DFT results

We ran ωB97M-V//r2SCAN+rVV10 on isopropoxodimethylaluminium adsorbed on methyl-functionalized amorphous SiO₂ (model of SiOCH) with 2.8 Si-CH₃/nm² and 1.4 OH/nm² (slab cell with a surface area of 1.45 nm²) (remark: not checked against measurements; one patch of a glass that a learned potential made; the slab may have a lower form) and found that its adsorption energy of the intact molecule, negative when bound is -1.58 eV.
We ran optB88-vdW//r2SCAN+rVV10 on (cyclopentadienyl)tris(dimethylamido)hafnium adsorbed on a full inhibitor layer of 1,2,4-triazole (bound by triazole → C2H3N3*; 3.8 per nm²) on bare Ru(0001) (1.57 nm² cell) (remark: not checked against measurements) and found that its adsorption energy of the intact molecule, negative when bound is -1.09 eV.